At the PET-OMat-S (machine-learned potential) level, HfMn6Sn6 [P6/mmm] (-1.5% axial strain in the [0001] direction) shows an elastic strain energy of 2.543 meV atom⁻¹ and a σ (uniaxial, tension positive) of -3.165 GPa.
At the MACE-MPA-0 (machine-learned potential) level, InAlSb2 [P-4m2] ((110) biaxial strain, ε∥ = +2%, ε⊥ = 0) shows an elastic strain energy of 7.816 meV atom⁻¹ and a ⟨σ∥⟩ (tension positive) of 1.826 GPa.
According to DFT (PBE), BaSrHf2O6 [P4/mmm] ((100) biaxial strain, ε = +2%) has an elastic strain energy of 12.25 meV atom⁻¹ and a ⟨σ∥⟩ (tension positive) of 6.119 GPa.
At the AM05 level, Ti6BSi2 [P-62m] (applied [1-100]–[0001] shear of +1.5%) (remark: doubtful: it includes the strain energy of another functional's geometry) shows an elastic strain energy of 1.199 meV atom⁻¹.
At the rigid-ion Morse (force field) level, SnGe3O8 [Cmmm] (under uniaxial strain of -4.5% in the [001] direction, other dimensions fixed) shows an elastic strain energy of 37.40 meV atom⁻¹ and a σ (uniaxial, tension positive) of -27.98 GPa.
At the r²SCAN+rVV10 level, Ca2SrP2O8 [R-3m] (+2.4% axial strain in the [0001] direction) shows an elastic strain energy of 3.944 meV atom⁻¹ and a σ (uniaxial, tension positive) of 4.501 GPa.
According to PET-OMAD-S (machine-learned potential), MgZnO2 [P3m1] ((0001) biaxial strain, ε = +2%) has an elastic strain energy of 5.159 meV atom⁻¹ and a ⟨σ∥⟩ (tension positive) of 3.285 GPa.
At the DFT (PBEsol) level, AgLiTaNbO6 [R3] (+2% axial strain in the [0001] direction) (remark: doubtful: it includes the strain energy of another functional's geometry) shows an elastic strain energy of 6.058 meV atom⁻¹.
According to PET-OMat-S (machine-learned potential), LiRhAl2 [Fm-3m] ((001) biaxial strain, ε = +2%) has an elastic strain energy of 3.401 meV atom⁻¹ and a ⟨σ∥⟩ (tension positive) of 2.115 GPa.
At the MACE-MPA-0 (machine-learned potential) level, CoNi4Si10 [C2/m] (-1.5% uniaxial strain along [010]) shows an elastic strain energy of 1.530 meV atom⁻¹ and a σ (uniaxial, tension positive) of -2.435 GPa.
According to SevenNet-0 (machine-learned potential), ScAu2FeO4 [C2/m] (+1% biaxial strain in the (001) plane) has an elastic strain energy of 1.484 meV atom⁻¹ and a ⟨σ∥⟩ (tension positive) of 1.706 GPa.
According to DFT (PBE), Pb2HfTiO6 [I4/m] ((001) biaxial strain, ε = +1.6%) has an elastic strain energy of 5.800 meV atom⁻¹ and a ⟨σ∥⟩ (tension positive) of 4.306 GPa.
According to DFT (PBE), a two-dimensional structure of molybdenum disulfide (+0.8% in-plane uniaxial strain perpendicular to the shortest lattice vector) has an elastic strain energy of 0.616 meV atom⁻¹ and an in-plane uniaxial stress (+ tensile, − compressive) of 0.967 N/m.
At the PET-OMAD-S (machine-learned potential) level, BaBiO2Br [I4mm] (-2% axial strain in the [110] direction) shows an elastic strain energy of 2.763 meV atom⁻¹ and a σ (uniaxial, tension positive) of -2.059 GPa.
According to EAM (force field), tetragonal tantalum [P42/mnm] ((001) biaxial strain, ε∥ = +1%, ε⊥ = 0) has an elastic strain energy of 4.894 meV atom⁻¹ and a ⟨σ∥⟩ (tension positive) of 4.189 GPa.
At the MACE-MPA-0 (machine-learned potential) level, In3AsSb2 [I-4m2] ((100) biaxial strain, ε = +1.5%) shows an elastic strain energy of 3.765 meV atom⁻¹ and a ⟨σ∥⟩ (tension positive) of 1.181 GPa.